{"formula": "tetragonal AuPd₇Te₂", "sg": "I4/mmm, tetragonal", "xc": "r2SCAN meta-GGA", "electronic density of states at the Fermi level N(E_F) [per eV per atom]": 0.62}
{"formula": "rhombohedral GeTeY₂", "sg": "R3m, rhombohedral", "xc": "r2SCAN+rVV10", "electronic density of states at the Fermi level N(E_F) [per eV per atom]": 0.070}
{"formula": "hexagonal FeGeMn", "xc": "r2SCAN meta-GGA", "electronic density of states at the Fermi level N(E_F) [per eV per atom]": 0.49}
{"formula": "NdNi2Sb2", "sg": "I4/mmm", "xc": "r2SCAN meta-GGA", "electronic density of states at the Fermi level N(E_F) [per eV per atom]": 0.35}